DFT results

Within r2SCAN on r2SCAN+rVV10 geometries, a C atom (in C5H14OSbSeSi; bonded to 2 H, O and C) of the adsorbed product of the step O-Sb(OEt)2* + Se(SiMe3)2 → O-Sb(OEt)(Se(SiMe3))* + SiMe3(OEt) (earlier: Sb(OEt)3 binds at O-H and loses OEt as EtOH) on α-cristobalite SiO2(101) with 4.9 single silanols per nm² (coverage 0.61 per nm²) (remark: the product may have lower forms; less sure, as electrons probably drifted into a level that the hole pulls down) is found to have a Bader atomic charge q(C) in the core-hole final state, hole charge counted of -0.58 e and a Bader electrons gained by the adsorbate upon core-hole creation (overestimates the charge transfer) of 0.10.